DFT results

With r2SCAN, we obtain for the (0001) surface of TaAlB4 (P6/mmm) (another cut) a surface energy of 1.82 J/m².
With r2SCAN, we obtain for the (0001) face of Sr2SF2 (P-3m1) a surface energy of 0.46 J/m².
With r²SCAN+rVV10, we obtain for the (210) face of Ba3NPo (Pm-3m) a surface energy of 0.38 J/m².
With r²SCAN+rVV10, we obtain for the (001) face of Bi2Pd2Pt7Te6 (Cm) a surface energy of 0.55 J/m².
Calculations on the (111) face of L21 ScPd2Ga with PBE yield a surface energy of 1.35 J/m².
With r2SCAN, we obtain for the (001) surface of CaCuSb (P4/nmm) a surface energy of 0.44 J/m².
Calculations on the (130) face of KCaI3 (potassium calcium iodide) (Cmcm) with r²SCAN+rVV10 yield a surface energy of 0.25 J/m².
Calculations on the (001) surface of TaNbO2N2 (P-1) with r²SCAN+rVV10 yield a surface energy of 1.94 J/m².